Simulation summary

formula  space group  case  method  remark  result
barium niobium chromium oxide (Ba3Nb2CrO9)  #164  -  PBEsol+DMFT  -  largest persistent d-electron local moment in the paramagnet 2.792 μB; max. d-shell μ_inst 2.957 μB
Bi2Sb2SeTe5  #12  neutral antimony vacancy (VSb), 40-atom supercell, elemental reference states  rVV10  -  ΔEf 1.97 eV
Ta-Nb compound Ta3Nb8  #12  -  r²SCAN+SOC  -  near-Fermi-level density of states (DOS, window half-width ≈ 0.4 eV) 1.353 states/eV per atom
rubidium platinum arsenide (Rb4PtAs2)  #166  -  TM  -  near-Fermi-level density of states (DOS, window half-width ≈ 0.4 eV) 0.685 states/eV per atom
Mg5TiIr6  Immm  (001) surface, 13.0 Å film  r²SCAN+D3(BJ)  -  work function φ 4.18 eV
CeC3O6H3  #160  neutral oxygen vacancy (VO) (3-fold site), 26-atom supercell, elemental reference states  r2SCAN  doubtful: it includes the strain energy of another functional's geometry  ΔEf 5.08 eV
Li2TeI6  -  selenium at the tellurium position (SeTe) in a sheet, substituted fraction x = 1/7  WC  -  calculated largest gap near EF 1.851 eV; calculated energy of the lowest unoccupied state relative to the highest occupied state 1.851 eV
FePTe  P21/c  neutral Te vacancy, 36-atom cell  LDA  -  total spin magnetic moment of the cell 2 μB; maximum atom-resolved spin moment 0.935 μB